Compound	Case	Functional	Remark	C_Q(¹⁷O) [MHz]	ηQ
amorphous InGaZnO4 (cooled at 3 K/ps)	O atom (bonded to 1 In, 1 Ga and 1 Zn; to 1 In, 1 Ga and 2 Zn without the defect; 2.52 Å from the defect) at an O vacancy (charge +2; the missing O was bonded to 1 In, 1 Ga and 2 Zn; nearest metals Ga at 1.9 Å, In at 2.1 Å, Zn at 2.5 Å, Zn at 2.5 Å and In at 3.7 Å)	r2SCAN meta-GGA	such values missed their lab check; a learned potential made the glass	2.98	0.36